zinc-blende CdTe
functional: PBEsol
hole effective mass m_h* harmonically averaged over directions: 0.137 m_e
Voigt–Reuss–Hill shear modulus: 14.06 GPa
E_Hill: 37.90 GPa
C11: 52.73 GPa
C12: 35.73 GPa
measured: hole mass = 0.72 m_e, shear modulus = 14.2 GPa, Young's modulus = 37 GPa (zincblende), C11 = 53 GPa (zincblende), C12 = 38.3 GPa (cubic, single crystal, 77 K, ultrasonic or resonance frequency)

ordered Sc0.5Al0.5N [R3m, no. 160], +0.8% uniaxial deformation along [1-100]
functional: LAK
remark: doubtful
hole effective mass m_h* harmonically averaged over directions: 2.252 m_e

Mg2BaSb2 [P-3m1, no. 164]
functional: LAK
hole effective mass m_h* harmonically averaged over directions: 0.277 m_e

ordered Sc0.5Ga0.5N [P3m1, no. 156], in the unit cell of ScInN2
functional: PBEsol
remark: doubtful
hole effective mass m_h* harmonically averaged over directions: 3.105 m_e

InNaO2 [R-3m, no. 166]
functional: PBEsol
remark: doubtful
hole effective mass m_h* harmonically averaged over directions: 1.401 m_e

low quartz (SiO2), biaxially strained by +1% in the (0001) plane
functional: mBJ
remark: doubtful
hole effective mass m_h* harmonically averaged over directions: 4.149 m_e

InB2N2P [P3m1, no. 156]
functional: r2SCAN+SOC
hole effective mass m_h* harmonically averaged over directions: 0.353 m_e

rutile MgF2 [P42/mnm, no. 136]
functional: PBEsol
hole effective mass m_h* harmonically averaged over directions: 2.953 m_e

AlBNP [P3m1], -1% uniaxial strain along [11-20]
functional: rSCAN
hole effective mass m_h* harmonically averaged over directions: 0.374 m_e

cubic antiperovskite AuK3O, -1.5% equibiaxial strain in (001), other strain components zero
functional: mBJ
remark: doubtful
hole effective mass m_h* harmonically averaged over directions: 2.117 m_e

wurtzite AlN, under 4.5 GPa
functional: PBE
hole effective mass m_h* harmonically averaged over directions: 0.663 m_e

SnSiO4 [I-4]
functional: LAK
remark: doubtful
hole effective mass m_h* harmonically averaged over directions: 4.735 m_e

CdPbF4 [P4/mmm]
functional: GLLB-SC
remark: doubtful
hole effective mass m_h* harmonically averaged over directions: 3.062 m_e

SrFI [P4/nmm, no. 129], in the unit cell of BaFI
functional: LDA
remark: doubtful
hole effective mass m_h* harmonically averaged over directions: 2.192 m_e

ordered In0.5Al0.5Sb [P-4m2, no. 115], in the unit cell of GaAlSb2
functional: LDA
hole effective mass m_h* harmonically averaged over directions: 0.127 m_e

AlB2N3 [I-4m2, no. 119], biaxially strained by +0.8% in the (001) plane
functional: MS2
hole effective mass m_h* harmonically averaged over directions: 0.794 m_e
E(ε) − E(0): 1.538 meV per atom
average in-plane stress (tensile positive): 4.961 GPa